Calculated properties

r2SCAN run on NaSb3F10 (space group P63) finished: average net Bader charge per Na atom = 0.92 e, average net Bader charge per Sb atom = 2.25 e, average net Bader charge per F atom = -0.77 e
r2SCAN run on GaAgCa₂F₈ (space group Cmmm) finished: average net Bader charge per Ag atom = 0.77 e, average net Bader charge per Ca atom = 1.70 e, average net Bader charge per Ga atom = 2.21 e, average net Bader charge per F atom = -0.80 e
r²SCAN+rVV10 run on potassium hexaiodotellurate (space group P2₁/c) finished: average net Bader charge per K atom = 0.84 e, average net Bader charge per Te atom = 0.90 e, average net Bader charge per I atom = -0.43 e
r2SCAN run on Ru₅NiZr₆ (space group Immm) finished: average net Bader charge per Zr atom = 1.53 e, average net Bader charge per Ni atom = -1.02 e, average net Bader charge per Ru atom = -1.63 e
r²SCAN+U run on GeVO(PO4) (space group P-1) finished: average net Bader charge per Ge atom = 1.38 e, average net Bader charge per V atom = 2.03 e, average net Bader charge per P atom = 3.89 e, average net Bader charge per O atom = -1.46 e
r2SCAN run on InZn₃Hf₂ (space group Fmmm) finished: average net Bader charge per Hf atom = 1.23 e, average net Bader charge per Zn atom = -0.56 e, average net Bader charge per In atom = -0.79 e
r2SCAN run on Ag₅RhMg₆ (space group Immm) finished: average net Bader charge per Mg atom = 1.56 e, average net Bader charge per Rh atom = -2.34 e, average net Bader charge per Ag atom = -1.41 e
r2SCAN run on PaNH₂ (space group Pmmn) finished: average net Bader charge per Pa atom = 2.51 e, average net Bader charge per N atom = -1.51 e, average net Bader charge per H atom = -0.50 e
r2SCAN run on Ag5GaAl2 (space group Immm) finished: average net Bader charge per Ag atom = -0.30 e, average net Bader charge per Ga atom = -0.24 e, average net Bader charge per Al atom = 0.87 e
r2SCAN run on Pt₆FeMg (space group P4/mmm) finished: average net Bader charge per Mg atom = 1.66 e, average net Bader charge per Fe atom = 1.06 e, average net Bader charge per Pt atom = -0.45 e
r2SCAN run on ordered Sr₀.₅Ca₀.₅Pd₂ (space group F4̄3m) finished: average net Bader charge per Sr atom = 1.32 e, average net Bader charge per Ca atom = 1.38 e, average net Bader charge per Pd atom = -0.68 e
r2SCAN run on MoTa₃Ti (space group Cm) finished: average net Bader charge per Ti atom = 1.06 e, average net Bader charge per Ta atom = -0.09 e, average net Bader charge per Mo atom = -0.79 e
r2SCAN run on Pt₃LaSi₂ (space group C2/m) finished: average net Bader charge per La atom = 1.66 e, average net Bader charge per Pt atom = -1.17 e, average net Bader charge per Si atom = 0.92 e
r2SCAN run on Ho₂CaS₄ (space group Pnma) finished: average net Bader charge per Ca atom = 1.55 e, average net Bader charge per Ho atom = 1.98 e, average net Bader charge per S atom = -1.38 e
r2SCAN run on IrNi₆Mo₂ (space group Fmmm) finished: average net Bader charge per Mo atom = 0.74 e, average net Bader charge per Ni atom = -0.13 e, average net Bader charge per Ir atom = -0.74 e
r²SCAN+rVV10 run on CdYbBaP₂ (space group Cmc2₁) finished: average net Bader charge per Ba atom = 1.31 e, average net Bader charge per Yb atom = 1.41 e, average net Bader charge per Cd atom = 0.31 e, average net Bader charge per P atom = -1.52 e
r2SCAN run on Ni₇La₃Ge₄ (space group C2/m) finished: average net Bader charge per La atom = 1.44 e, average net Bader charge per Ni atom = -0.38 e, average net Bader charge per Ge atom = -0.42 e
r2SCAN run on CaCs₄F₅ (space group I4/m) finished: average net Bader charge per Cs atom = 0.76 e, average net Bader charge per Ca atom = 1.65 e, average net Bader charge per F atom = -0.88 e
r²SCAN+U run on Pd₃FeO₆ (space group Cmmm) finished: average net Bader charge per Fe atom = 1.54 e, average net Bader charge per Pd atom = 1.32 e, average net Bader charge per O atom = -0.91 e
r²SCAN+rVV10 run on C₆H₈Cl₂N₄ (space group C2/c) finished: average net Bader charge per C atom = 0.33 e, average net Bader charge per H atom = 0.36 e, average net Bader charge per N atom = -0.85 e, average net Bader charge per Cl atom = -0.76 e
r2SCAN run on PtZr₆C₄ (space group Cmcm) finished: average net Bader charge per Zr atom = 1.79 e, average net Bader charge per Pt atom = -2.30 e, average net Bader charge per C atom = -2.11 e
r2SCAN run on PuSrN₂ (space group P6₃/mmc) finished: average net Bader charge per Sr atom = 1.41 e, average net Bader charge per Pu atom = 1.97 e, average net Bader charge per N atom = -1.69 e
r2SCAN run on MgSnC₂O₆ (space group R3̄) finished: average net Bader charge per Mg atom = 1.79 e, average net Bader charge per Sn atom = 1.57 e, average net Bader charge per C atom = 2.37 e, average net Bader charge per O atom = -1.35 e
r2SCAN run on Ag₄Mg₇Ba₃ (space group C2/m) finished: average net Bader charge per Ba atom = 1.09 e, average net Bader charge per Mg atom = 0.86 e, average net Bader charge per Ag atom = -2.33 e